r²SCAN run on Mg2 O8 Se3 (#2) finished: mean Bader basin volume (Mg) = 4.9 Å³, mean Bader basin volume (Se) = 14.6 Å³, mean Bader basin volume (O) = 14.5 Å³
r²SCAN run on Mg2Ni2Ga3 (C2/m) finished: absorption of a small sphere in water (400 to 700 nm) = 15 μm²/μm³, absorption of a small sphere in water (700 to 1350 nm) = 5.6 μm²/μm³
r²SCAN run on Fe3 Hf1 Ta2 (#123) finished: site moments (Hf) = -0.25 μB
r2SCAN+rVV10 run on Cl3 I1 K2 Pd1 (#38) finished: hole mass (along a) = 0.51 m_e, hole mass (along c) = 39 m_e
r²SCAN run on Cu1 Ir2 Rh9 (#123) finished: interband ε2 (0.5 eV) = 249, interband ε2 (0.75 eV) = 160, interband ε2 (1 eV) = 93, interband ε2 (1.25 eV) = 65, interband ε2 (1.5 eV) = 48, interband ε2 (2 eV) = 32
r²SCAN run on MnZnAl2 (I4/mmm) finished: mean Bader charge (Mn) = -0.44 e, mean Bader charge (Zn) = -0.50 e, mean Bader charge (Al) = 0.47 e
r²SCAN run on V13Mo2 (P-1) finished: electrons per atom (filled shells, V 3d) = 3.9, band centre from the Fermi level (filled shells, V 3d) = -1.48 eV, electrons per atom (filled shells, Mo 4d) = 5.5, band centre from the Fermi level (filled shells, Mo 4d) = -2.24 eV
r²SCAN run on Rh3 Y4 (#166) finished: elastic constant (C11) = 135 GPa, elastic constant (C12) = 65.8 GPa, elastic constant (C13) = 76.1 GPa, elastic constant (C33) = 112 GPa, elastic constant (C44) = 51.7 GPa, elastic constant (C14) = 20.9 GPa
r2SCAN+rVV10 run on hexagonal GST-147 (#164) finished: shear modulus = 22.6 GPa, Young's modulus = 55.4 GPa, Poisson ratio = 0.22, density = 6.35 g/cm³, hydrostatic bulk modulus = 31.3 GPa, universal anisotropy index = 1.5 [measured: density 6.503 g/cm³ (trigonal, calculated from lattice parameters)]
r2SCAN+U+rVV10 run on Br5 Cs1 Mn1 Sr1 (#15) finished: site moments (Mn) = 4.44 μB
HSE06 run on RbCeScSe5 (Cmcm) finished: theoretical band gap = 1.3 eV
r2SCAN+rVV10 run on As1 Br2 K5 S4 (#38) finished: electron density of states mass = 2.3 m_e, effective density of conduction states at 300 K = 8.9e+19 per cm³, distance to the next conduction band = 1.78 eV, hole mass = 2.7 m_e, hole density of states mass = 3.9 m_e, effective density of valence states at 300 K = 1.9e+20 per cm³
r²SCAN run on Fe6 Sc1 Si6 (#191) finished: absorption of a small sphere in water (400 to 700 nm) = 13 μm²/μm³, absorption of a small sphere in water (700 to 1350 nm) = 5.1 μm²/μm³
r²SCAN run on Au1 Ba4 Mg3 (#123) finished: volume = 39 Å³/atom
r²SCAN run on Cl1 F4 Ge2 (#1) finished: electron mass (along c) = 0.63 m_e, electron mass (at 19° from the normal to the ac plane) = 0.95 m_e, electron mass (at 19° from a) = 7.4 m_e
r²SCAN run on Cu2 Ni3 (#166) finished: magnetisation = 0.37 T, spin polarisation at Fermi level = -68 %
r²SCAN run on C2 Mn1 Y2 (#62) finished: shear modulus = 71.1 GPa, Young's modulus = 176 GPa, Poisson ratio = 0.24, density = 5.46 g/cm³, hydrostatic bulk modulus = 112 GPa, universal anisotropy index = 0.32
r²SCAN run on Cu4 La1 Mg1 (#216) finished: elastic constant (C11) = 124 GPa, elastic constant (C12) = 69.6 GPa, elastic constant (C44) = 39.5 GPa
r2SCAN+rVV10 run on C14H15ClN4O (P-1) finished: electron effective mass = 12.00 m_e
r2SCAN+rVV10 run on Mg1 Se4 Sn2 (#12) finished: elastic constant (C46) = 6.7 GPa
r²SCAN run on Bi1 Nb6 Sb1 (#200) finished: elastic constant (C11) = 320 GPa, elastic constant (C12) = 102 GPa, elastic constant (C44) = 64.3 GPa
r²SCAN run on Fe8 Sc1 Ta3 (#160) finished: states at the Fermi level per eV per atom of its element (Sc 3d) = 0.32, states at the Fermi level per eV per atom of its element (Ta 5d) = 1.25, states at the Fermi level per eV per atom of its element (Fe 3d) = 0.51
r2SCAN+rVV10 run on Cl10 K4 O1 Os2 (#139) finished: theoretical band gap = 0.9 eV
r2SCAN+rVV10 run on Ba2 Ga1 O1 Sb1 (#11) finished: elastic constant (C44) = 34.8 GPa, elastic constant (C55) = 12.8 GPa, elastic constant (C66) = 23.5 GPa, elastic constant (C15) = 4.6 GPa, elastic constant (C25) = 0.1 GPa, elastic constant (C35) = 5.9 GPa